Simulation summary

Within HSE, Cl substituting for N in Mg3AuN (Pm-3m) (1 in 8) (remark: doubtful) is found to have a density of states within about 0.4 eV of the Fermi energy of 0.275 states/eV per atom.
Within r²SCAN, tetragonal TaNbSn (I4mm) is found to have a density of states within about 0.4 eV of the Fermi energy of 0.457 states/eV per atom.
Within LDA, the (100) surface of tetragonal Tl2ZnF4 (I4/mmm) (d_slab = 6.2 Å) is found to have an E_surf of 0.45 J m-2.
Within HSE, Ta6InSn (Pm-3) is found to have a density of states within about 0.4 eV of the Fermi energy of 0.955 states/eV per atom.